Crystal  System  Functional  Remark  Result
cleavage reaction N2H4(a) → 2 NH2(a) on the CO-covered Ru(0001) facet (9.8 CO per square nanometre)  A = 1.02 nm²  harmonic transition-state theory on optB88-vdW//rev-vdW-DF2  the same calculation in rev-vdW-DF2 missed its lab check on clean surfaces' barriers; any barrier to entering the layer is left out  log10 of the reactive uptake coefficient at 300 °C, excluding site blocking by the layer 0.0
the reaction NbI5* → NbI4* + I* on Si-terminated NbSi2(10-12) precovered with 7.8 Cl per nm²  1.53 nm² cell  harmonic transition-state theory on optB88-vdW//rev-vdW-DF2  the same calculation in rev-vdW-DF2 missed its lab check on clean surfaces' barriers; the layer has a lower arrangement that the search missed; the surface itself rearranges; counts from the reactant's rearranged layer; the top may be too high, as its layer is in a higher form than the reactant's; any barrier to entering the layer is left out; no saddle, as the path falls straight to the products; may be too fast, as any rise to the separated fragments isn't counted  log10 of the reactive uptake coefficient at 300 °C, excluding site blocking by the layer 0.0
bond-breaking step CH3CH2OH* → CH3CHOH* + hydrogen adatom on rhodium (111) with a preadsorbed PF3 density of 3.0 nm⁻²  A = 1.01 nm²  harmonic transition-state theory on optB88-vdW//rev-vdW-DF2  the same calculation in rev-vdW-DF2 missed its lab check on clean surfaces' barriers; any barrier to entering the layer is left out  log10 of the reactive uptake coefficient at 300 °C, excluding site blocking by the layer -1.2
the reaction Ni(CO)4* → Ni(CO)3* + CO* on Al/Ni-terminated NiAl(110) precovered with 2.1 CH3CH(CH2)CH3 per nm²  0.94 nm² cell  harmonic transition-state theory on r2SCAN+rVV10//rev-vdW-DF2  the same calculation in rev-vdW-DF2 missed its lab check on clean surfaces' barriers; no saddle, as the path falls straight to the products; may be too fast, as any rise to the separated fragments isn't counted  log10 of the reactive uptake coefficient at 300 °C, excluding site blocking by the layer 0.0
the reaction RhCl3* → RhCl2* + Cl* on Al/Rh-terminated RhAl(110) precovered with 15.8 Rh per nm²  1.01 nm² cell  harmonic transition-state theory on r2SCAN+rVV10//rev-vdW-DF2  the same calculation in rev-vdW-DF2 missed its lab check on clean surfaces' barriers; the surface itself rearranges; may be too fast, as any rise to the separated fragments isn't counted  log10 of the fraction of gas-phase collisions with the surface that lead to reaction at 300 °C 0.0
the reaction Ir(C2H4)2(acac)* → Ir(CH3C(O)CC(CH3)O)(C2H4)2* + H* on Ir(111) precovered with 11.2 Al per nm²  1.61 nm² cell, acac: acetylacetonate  harmonic transition-state theory on RPBE//rev-vdW-DF2  the barrier may be too high, as the path starts above the reactants' lowest state; the surface itself rearranges; the search may have missed a lower arrangement of the layer; may be too fast, as any rise to the separated fragments isn't counted  log10 of the fraction of gas-phase collisions with the surface that lead to reaction at 300 °C -11.2
SiH3N(CH3)2* dissociation into SiH2N(CH3)2* and H* on Si-terminated TaSi2(10-12) with 17.7 preadsorbed Ta atoms per nm²  A = 1.53 nm²  harmonic transition-state theory on rev-vdW-DF2  this method missed its lab check on clean surfaces' barriers; the layer has a lower arrangement that the search missed; may be too fast, as any rise to the separated fragments isn't counted  log10 of the fraction of gas-phase collisions with the surface that lead to reaction at 300 °C 0.0
the reaction SiH2Cl2* → SiHCl2* + H* on Co/Si-terminated CoSi(100) precovered with 3.2 Me-amd per nm²  1.56 nm² cell, Me-amd: N,N'-dimethylacetamidinate  harmonic transition-state theory on rev-vdW-DF2  this method missed its lab check on clean surfaces' barriers; the layer has a lower arrangement that the search missed; any barrier to entering the layer is left out; only an estimate, as no saddle converged  log10 of the reactive uptake coefficient at 300 °C, excluding site blocking by the layer -0.8
reaction Cu(hfac)(cod)* → Cu(hfac)* + cod* on Al-terminated θ-CuAl2(001) precovered with 3.8 CH3 per nm²  1.83 nm² cell, cod: 1,5-cyclooctadiene, hfac: hexafluoroacetylacetonate  harmonic transition-state theory on RPBE//rev-vdW-DF2  the saddle has no imaginary mode on a rigid slab; the surface itself rearranges; the search may have missed a lower arrangement of the layer; may be too fast, as any rise to the separated fragments isn't counted; further bonds break past the saddle  log10 of the reactive uptake coefficient at 300 °C, excluding site blocking by the layer -11.3
dissociation of adsorbed SiH3N(CH3)2 into SiH2N(CH3)2* and H* on Si-terminated CoSi2(111) bearing 0.7 ⁱPr-DAD per nm²  1.49 nm² cell, iPr-dad: 1,4-diisopropyl-1,4-diazabutadiene  harmonic transition-state theory on RPBE//rev-vdW-DF2  any barrier to entering the layer is left out; the saddle is mainly another motion than the bond's breaking; may be too fast, as any rise to the separated fragments isn't counted  log10 of the reactive uptake coefficient at 300 °C, excluding site blocking by the layer -12.6
the reaction SiH2Cl2* → SiH2Cl* + Cl* on Si-terminated Mo3Si(110) precovered with 17.7 Mo per nm²  1.35 nm² cell  harmonic transition-state theory on RPBE//rev-vdW-DF2  may be too fast, as any rise to the separated fragments isn't counted; a reactant or product has no intact minimum; further bonds break past the saddle  log10 of the fraction of gas-phase collisions with the surface that lead to reaction at 300 °C -2.1
bond-breaking step CH3CH2I* → CH2CH2I* + hydrogen adatom on molybdenum (110) with a preadsorbed PF3 density of 3.6 nm⁻²  A = 1.12 nm²  harmonic transition-state theory on r2SCAN+rVV10//rev-vdW-DF2  the same calculation in rev-vdW-DF2 missed its lab check on clean surfaces' barriers; any barrier to entering the layer is left out; the saddle is mainly another motion than the bond's breaking; further bonds break past the saddle  log10 of the reactive uptake coefficient at 300 °C, excluding site blocking by the layer 0.0
reaction Sc(acac)3* → Sc(CH3C(O)CHC(CH2)O)(acac)2* + H* on Al/Sc-terminated Al3Sc(111) precovered with 6.9 H per nm²  2.03 nm² cell, acac: acetylacetonate  harmonic transition-state theory on rev-vdW-DF2  this method missed its lab check on clean surfaces' barriers; the search may have missed a lower arrangement of the layer; any barrier to entering the layer is left out; may be too fast, as any rise to the separated fragments isn't counted  log10 of the reactive uptake coefficient at 300 °C, excluding site blocking by the layer 0.0
reaction AlH3(N(CH3)3)* → AlH2(N(CH3)3)* + H* on Al-terminated Al3Ti(110) precovered with 7.1 CH3 per nm²  A = 1.4 nm²  harmonic transition-state theory on rev-vdW-DF2  this method missed its lab check on clean surfaces' barriers; the layer has a lower arrangement that the search missed; the layer rearranges into a higher form than its reference, and a lower one may exist; the search may have missed a lower arrangement of the layer; the layer is metastable; may be too fast, as any rise to the separated fragments isn't counted  log10 of the reactive uptake coefficient at 300 °C, excluding site blocking by the layer -0.7
reaction Ni(CH2CHCH2)(Cp)* → Ni(CH2CHCH2)* + (Cp)* on Ni-terminated δ-Ni2Si(100) (axes b < a < c) precovered with 2.9 N(CH3)2 per nm²  A = 1.05 nm²  harmonic transition-state theory on RPBE//rev-vdW-DF2  the barrier may be too high, as the path starts above the reactants' lowest state; the layer rearranges into a higher form than its reference, and a lower one may exist; may be too fast, as any rise to the separated fragments isn't counted  log10 of the reactive uptake coefficient at 300 °C, excluding site blocking by the layer -27.8
the reaction SiH3Cl* → SiH3* + Cl* on Si-terminated tetragonal MoSi2(112) precovered with 8.1 Cl per nm²  1.24 nm² cell  harmonic transition-state theory on r2SCAN+rVV10//rev-vdW-DF2  the same calculation in rev-vdW-DF2 missed its lab check on clean surfaces' barriers; the layer has a lower arrangement that the search missed; the surface itself rearranges; may include a further rebuilding of the surface  log10 of the reactive uptake coefficient at 300 °C, excluding site blocking by the layer -24.2